{"formula": "L12 Pt3Cr", "case": "(311) surface, slab thickness = 3.5 Å", "xc": "HISS", "net spin moment [μB/atom]": 0.86}
{"formula": "cubic Nb3Te", "sg": "No. 223", "case": "S dopant on a Te site (STe), on 1 of 16 sublattice sites", "xc": "HSE06", "ΔE_sub [eV]": 0.72}
{"formula": "trigonal SnHfTe4", "sg": "No. 156", "case": "Pb dopant on a Sn site (PbSn), on 1 of 4 sublattice sites", "xc": "r2SCAN+D3(BJ)", "average DOS within approximately ±0.4 eV of the Fermi level [states/eV per atom]": 0.315}
{"formula": "trigonal Nb5Ta2TiC4", "sg": "No. 156", "xc": "r²SCAN", "average DOS within approximately ±0.4 eV of the Fermi level [states/eV per atom]": 0.475}
{"formula": "hexagonal Al9Ni2Sr", "sg": "No. 191", "case": "neutral missing Al atom (VAl) (10-fold site), 24-atom cell, μ_i = μ_i(pure element)", "xc": "HSE06", "remark": "doubtful: it includes the strain energy of another functional's geometry", "E_form [eV]": 0.98}
{"formula": "rhombohedral Al2Ga2Rh3", "sg": "No. 166", "case": "(0001) surface, slab thickness = 13.5 Å", "xc": "WC", "average DOS within approximately ±0.2 eV of the Fermi level [states/eV per atom]": 0.502}
{"formula": "hexagonal ordered LaNiGe0.5Si0.5", "sg": "No. 187", "case": "neutral missing Ge atom (VGe), calculated in a cell of 24 atoms", "xc": "r2SCAN+rVV10", "average DOS within approximately ±0.4 eV of the Fermi level [states/eV per atom]": 0.857}
{"formula": "tetragonal AlIr2TaSr", "sg": "No. 119", "case": "neutral Al on the Ir site (AlIr), calculated in a cell of 25 atoms", "xc": "r²SCAN", "mean outward displacement of first-shell atoms from the defect site [Å]": 0.067, "greatest distance moved by any host atom [Å]": 0.089}
{"formula": "tetragonal In12ScSr3", "sg": "No. 123", "case": "neutral In on the Sr site (InSr) (site 1 of 2), 32-atom cell, μ_i = μ_i(pure element)", "xc": "PBEsol", "remark": "doubtful", "E_form [eV]": 1.52}
{"formula": "monoclinic ordered Ba0.5Sr0.5Ge2Sb2", "sg": "No. 10", "xc": "SevenNet-0 (machine-learned potential)", "transverse sound velocity v_t of the polycrystalline aggregate [km/s]": 1.278, "Θ_D (elastic) [K]": 136.8}
{"formula": "tetragonal Pb2Sr2Sb2O", "sg": "No. 107", "xc": "r²SCAN", "volume [Å³ per atom]": 29.2}
{"formula": "monoclinic tungsten diphosphide", "sg": "No. 12", "case": "Ta dopant on a W site (TaW), on 1 of 12 sublattice sites", "xc": "PBEsol", "average DOS within approximately ±0.4 eV of the Fermi level [states/eV per atom]": 0.323}
{"formula": "hexagonal WTaCN", "sg": "No. 187", "case": "neutral missing W atom (VW) (next to 6 C), calculated in a cell of 32 atoms", "xc": "LDA", "average DOS within approximately ±0.4 eV of the Fermi level [states/eV per atom]": 0.256}
{"formula": "cubic Cu2LiSi", "sg": "No. 225", "case": "(110) surface, slab thickness = 6.0 Å", "xc": "r²SCAN", "average DOS within approximately ±0.2 eV of the Fermi level [states/eV per atom]": 0.401}
{"formula": "tetragonal Nb3Si2", "sg": "No. 127", "case": "(101) surface, slab thickness = 7.7 Å", "xc": "r²SCAN", "surface energy per unit area [J/m²]": 2.59}
{"formula": "tetragonal ordered LaP0.2Sb0.8", "sg": "No. 139", "case": "(100) surface, slab thickness = 9.0 Å", "xc": "r²SCAN", "IP [eV]": 3.55}
{"formula": "double perovskite barium holmium tantalate", "xc": "PBEsol", "unit-cell parameter a [Å]": 8.401, "D_calc [g cm⁻³]": 8.027, "average nearest-neighbor distance [Å]": 2.208, "minimum nearest-neighbour distance [Å]": 1.989}
{"formula": "hexagonal K6AsBi", "sg": "No. 187", "case": "(11-20) surface, slab thickness = 8.9 Å", "xc": "HSE06", "electron affinity (EA) [eV]": 2.60}
{"formula": "monoclinic In4BSb5", "sg": "No. 8", "case": "neutral missing Sb atom (VSb) (next to 4 In), 30-atom cell, μ_i = μ_i(pure element)", "xc": "r²SCAN", "E_form [eV]": 2.27}
{"formula": "trigonal GaSrSiH", "sg": "No. 156", "case": "(11-20) surface, slab thickness = 6.2 Å", "xc": "LDA", "remark": "doubtful: it includes the strain energy of another functional's geometry", "surface energy per unit area [J/m²]": 1.07}
{"formula": "K2NaTiOF5", "sg": "I4mm", "case": "(100) surface, 11.7 Å film", "xc": "HSE06", "average nearest-neighbor distance [Å]": 2.101, "film thickness measured between the outermost atomic centers [Å]": 11.20, "minimum nearest-neighbour distance [Å]": 1.681}
{"formula": "CrCoP", "sg": "Pnma", "case": "(001) surface, 9.9 Å film", "xc": "PBEsol+DMFT", "computed electronic band gap [eV]": 0.00}
{"formula": "orthorhombic IrBaAs2", "sg": "No. 63", "case": "(001) surface, slab thickness = 9.0 Å", "xc": "LDA", "remark": "doubtful: it includes the strain energy of another functional's geometry", "surface energy per unit area [J/m²]": 1.02}
{"formula": "tetragonal Cr4W", "sg": "No. 87", "case": "(110) surface, slab thickness = 4.6 Å", "xc": "PBEsol", "vacuum work function [eV]": 4.00}